Crystal, Symmetry, System, Functional, Remark, Result
monoclinic ordered PbCdSe0.5S0.5Te, Pm, -, PET-MAD-S 1.6 (machine-learned potential), -, V/N 28 Å3/atom
Cd4SeSPo2, I-4, -, optB88-vdW, -, ΔHf -0.4 eV per atom
cubic CaAg2In, Fm-3m, lattice fixed to that of YAg2In, r²SCAN+SOC, doubtful, mean Fermi velocity ⟨vF⟩ 8.156 10⁵ m/s
orthorhombic Y2S2Se, Immm, -, DFT-PBEsol, -, V/N 27 Å3/atom
hexagonal Al5C3N, P63mc, uniaxial [11-20] strain of +0.5%, vdW-DF3-opt2, -, "strain energy Es 0.238 meV atom⁻¹; uniaxial stress (+ tensile, − compressive) 1.402 GPa"
HfPdCuIn, F-43m, +4.5% biaxial strain in the (110) plane, SevenNet-l3i5 (machine-learned potential), -, minimum optical phonon frequency ω_min at the Γ point (imaginary modes negative) 34.53 1/cm
cubic Mg3InN, Pm-3m, -, DFT (LDA), -, DOS near EF (about ±0.2 eV) 0.292 states/eV per atom; polycrystalline shear modulus in the Voigt-Reuss-Hill approximation 52.08 GPa; isotropic Young's modulus in the Voigt–Reuss–Hill (VRH) scheme 128.1 GPa; elastic stiffness constant C11 129.6 GPa; elastic stiffness constant C12 53.91 GPa; elastic stiffness constant C44 64.48 GPa
orthorhombic CaB2C2, Pnnm, -, DFT-PBEsol, -, DOS near EF (about ±0.2 eV) 0.078 states/eV per atom; polycrystalline shear modulus in the Voigt-Reuss-Hill approximation 106.7 GPa; isotropic Young's modulus in the Voigt–Reuss–Hill (VRH) scheme 251.1 GPa; Hill-averaged Poisson ratio 0.177; polycrystalline longitudinal elastic wave velocity vl 10.18 km/s; isotropic aggregate VS 6.375 km/s
hexagonal YAgP, P-6m2, -, SevenNet-0 (machine-learned potential), -, elastic stiffness constant C11 118.8 GPa; elastic stiffness constant C12 153.2 GPa; elastic stiffness constant C13 66.31 GPa; elastic stiffness constant C33 115.4 GPa; elastic stiffness constant C44 18.44 GPa
orthorhombic ordered Cd0.25Mg0.75S, Pmm2, -, DFT-PBEsol, without LO-TO splitting, top zone-centre optical mode 354 1/cm
trigonal ordered Hg0.375Zn0.625S0.625Se0.375, P3m1, -1.2% biaxial strain parallel to (0001), DFT-r2SCAN, -, strain along the (0001) plane normal 0.840 %
orthorhombic La2Y2O4TeSe, Amm2, "+2% biaxial strain in (001), no Poisson relaxation", GAM, -, computed band-gap energy 1.6 eV
orthorhombic Zr2ZnIn, Pmmm, -, DFT-HSE06, -, DOS near EF (about ±0.2 eV) 0.542 states/eV per atom; mean Fermi velocity ⟨vF⟩ 4.456 10⁵ m/s; polycrystalline shear modulus in the Voigt-Reuss-Hill approximation 46.39 GPa; isotropic Young's modulus in the Voigt–Reuss–Hill (VRH) scheme 120.8 GPa; Hill-averaged Poisson ratio 0.302; polycrystalline longitudinal elastic wave velocity vl 4.686 km/s
tetragonal VNO5, P4/nmm, -, PBEsol+U+D3(BJ)-ATM, -, bulk modulus B 83 GPa
zinc-blende gallium monoarsenide, F-43m, -, DFT-r2SCAN, -, maximum zone-centre phonon frequency ω_max of the modelled cell 265.1 1/cm
rhombohedral CdNiC2O6, R-3, +2% biaxial strain parallel to (0001), DFT-r2SCAN, -, net spin moment 0.2 Bohr magnetons per atom
tetragonal ordered Ta0.5Nb0.5CoSi, P-4m2, -1.5% biaxial strain parallel to (001), r²SCAN+rVV10, -, computed smallest valence-to-conduction band gap at the same k-point 1.505 eV
orthorhombic TiCrRu5Ir, Amm2, under 4 GPa pressure, DFT-r2SCAN, -, DOS near EF (about ±0.2 eV) 0.968 states/eV per atom
rhombohedral ordered In0.5Al0.5P0.25Sb0.75, R3m, -2% biaxial strain parallel to (0001), DFT (LDA), -, DOS near EF (about ±0.2 eV) 0.065 states/eV per atom
Cs2Zn2SnTe4, C2/m, -, DFT-PBEsol, without LO-TO splitting, top zone-centre optical mode 192 1/cm
monoclinic MgZn5CdTe7, Cm, -, GW (G₀W₀@r²SCAN), -, computed band-gap energy 2.4 eV
MgRuPtAl, F-43m, -, PBEsol+DMFT, -, largest screened d-shell local moment in the paramagnetic phase 0.068 μB; largest instantaneous d-shell magnetic moment 1.337 μB; quasiparticle mass enhancement 1.129
cubic Ag3SO4F, P-43m, uniaxial [110] strain of -2%, DFT-PBEsol, -, V/N 14 Å3/atom
trigonal RuCuNiAl3, P3m1, -, SCAN, -, ΔHf -0.7 eV per atom